First-principles data

* MFM capacitor at V = 0 (film: Pca21 ZrO2 (001), both electrodes: W (110)), 8 cation planes thick, bcc W strained to fit the film, abrupt single-domain model, polarization counted from cubic fluorite, with 1/2 F added for each outermost cation at its top interface, at the top electrode: LDA on r2SCAN+rVV10 geometries (remark: the same calculation in r2SCAN+rVV10 missed its lab check; includes any change in the interface's bonding) ferroelectric modulation of the electron barrier height (polarisation away from minus towards the electrode) -0.42 eV
* parallel-plate capacitor of wurtzite-type Al0.67Sc0.33N(0001) with both Mo(110) plates grounded, 8 cation planes thick, ordered alloy with zigzag chains of the rarer cation, bcc Mo strained to fit the film, single domain, with 1/3 O added for each outermost cation at its top interface, at the bottom electrode: r2SCAN+rVV10 (remark: this method missed its lab check; an interface reacted; includes any change in the interface's bonding) ferroelectric modulation of the electron barrier height (polarisation away from minus towards the electrode) -0.43 eV, effective screening length λ_eff -0.018 Å
* MFM capacitor at V = 0 (film: Pca21 Hf0.5Zr0.5O2 (001), both electrodes: Mo (110)), 8 cation planes thick, ordered alloy, bcc Mo strained to fit the film, abrupt single-domain model, polarization counted from cubic fluorite, with Ti in place of the metal of the electrode's first plane at its top interface, at the top electrode: LDA on r2SCAN+rVV10 geometries (remark: the same calculation in r2SCAN+rVV10 missed its lab check; a band edge is near the Fermi level in r2SCAN+rVV10, so carriers may spill into the film; electrons in the film probably pin an interface's barrier; includes any change in the interface's bonding) ferroelectric modulation of the electron barrier height (polarisation away from minus towards the electrode) 0.61 eV
* shorted capacitor of wurtzite Al0.67Sc0.33N (0001) on Pt(111) and under Hf-ended HfN(111), 8 cation planes thick, ordered alloy with zigzag chains of the rarer cation, fcc Pt and rock-salt HfN strained to fit the film, abrupt single-domain model, at the top electrode: r2SCAN+rVV10 (remark: this method missed its lab check; includes any change in the interface's bonding) ferroelectric modulation of the electron barrier height (polarisation away from minus towards the electrode) 0.57 eV, effective screening length λ_eff 0.024 Å
* shorted Hf0.5Zr0.5O2-based FeCAP (Pca21 phase, (111) orientation) with Ir(111) electrodes, 6 cation planes thick, ordered alloy, fcc Ir strained to fit the film, abrupt single-domain model, polarization counted from cubic fluorite, with 1/2 O removed and 1/2 F added for each outermost cation at its top interface, at the top electrode: RPBE on r2SCAN+rVV10 geometries (remark: the same calculation in r2SCAN+rVV10 missed its lab check; includes any change in the interface's bonding) ferroelectric modulation of the electron barrier height (polarisation away from minus towards the electrode) -0.23 eV
* hexagonal wurtzite Al0.67Sc0.33N(0001) slab between the Ti-terminated (111) surfaces of two TiN electrodes shorted together, 8 cation planes thick, ordered alloy with zigzag chains of the rarer cation, rock-salt TiN strained to fit the film, single domain, with Al in place of the metal of the electrode's first plane at its top interface, at the top electrode: r2SCAN+rVV10 (remark: this method missed its lab check; the electrode is strained by up to 5.6%; an interface reacted; includes any change in the interface's bonding) ferroelectric modulation of the electron barrier height (polarisation away from minus towards the electrode) -1.07 eV, effective screening length λ_eff -0.041 Å
* a shorted capacitor of polar (Pca21) Hf0.5Zr0.5O2 (001) between Ti-ended TiN(111) electrodes, 8 cation planes thick, ordered alloy, rock-salt TiN strained to fit the film, abrupt single-domain model, polarization counted from cubic fluorite, with 1 O added for each outermost cation at its top interface, at the bottom electrode: r2SCAN+rVV10 (remark: this method missed its lab check; a band edge is near the Fermi level in r2SCAN+rVV10, so carriers may spill into the film; electrons in the film probably pin an interface's barrier; includes any change in the interface's bonding) ferroelectric modulation of the electron barrier height (polarisation away from minus towards the electrode) 0.48 eV
* shorted FeCAP made of (001)-oriented Pca21 HfO2 and (111)-oriented, nitrogen-terminated TaN electrodes, 8 cation layers, rock-salt TaN strained to match the film, abrupt interfaces, single domain, polarization referenced to cubic fluorite: r2SCAN+rVV10 (remark: this method missed its lab check; an electrode reconstructed; includes any change in the interface's bonding) ferroelectric modulation of the electron barrier height (polarisation away from minus towards the electrode) -2.02 eV, effective screening length λ_eff -0.114 Å
* MFM capacitor at V = 0 (film: Pca21 Hf0.5Zr0.5O2 (001), both electrodes: Rh (111)), 8-cation-layer film, cation-ordered, fcc Rh electrodes strained to the film's lattice, monodomain, sharp interfaces, polarization referenced to the cubic fluorite phase: PBEsol on r2SCAN+rVV10 geometries (remark: the same calculation in r2SCAN+rVV10 missed its lab check; the electrode is strained by up to 5.4%; includes any change in the interface's bonding) ferroelectric modulation of the electron barrier height (polarisation away from minus towards the electrode) -0.54 eV
* short-circuited ZrB2(0001)/Ga0.67Sc0.33N(0001)/ZrB2(0001) capacitor with a wurtzite film and Zr-terminated electrodes, N = 8 cation planes, zigzag-chain ordering of the minority cation, ZrB2 (AlB2 type) strained to the film, monodomain: LDA on r2SCAN+rVV10 geometries (remark: the same calculation in r2SCAN+rVV10 missed its lab check; an interface reacted; carriers spilled into the film in r2SCAN+rVV10, so barriers and fields reflect a pinned band edge, not the interface; includes any change in the interface's bonding) ferroelectric modulation of the electron barrier height (polarisation away from minus towards the electrode) -1.70 eV
* MFM capacitor at V = 0 (film: Pca21 ZrO2 (111), both electrodes: Ru (0001)), 6 cation planes thick, hcp Ru strained to fit the film, abrupt single-domain model, polarization counted from cubic fluorite, with 1/2 H added for each outermost cation at its top interface, at the bottom electrode: RPBE on r2SCAN+rVV10 geometries (remark: the same calculation in r2SCAN+rVV10 missed its lab check; includes any change in the interface's bonding) ferroelectric modulation of the electron barrier height (polarisation away from minus towards the electrode) -0.21 eV
* RuAl(110)/FE-Hf0.5Zr0.5O2(001) (Pca2_1)/RuAl(110) junction at zero bias (short circuit), 8 cation planes thick, ordered alloy, CsCl-type RuAl strained to fit the film, abrupt single-domain model, polarization counted from cubic fluorite, with 1 O added for each outermost cation at its top interface, at the top electrode: TASK on r2SCAN+rVV10 geometries (remark: the same calculation in r2SCAN+rVV10 missed its lab check; an electrode reconstructed; includes any change in the interface's bonding) ferroelectric modulation of the electron barrier height (polarisation away from minus towards the electrode) 0.25 eV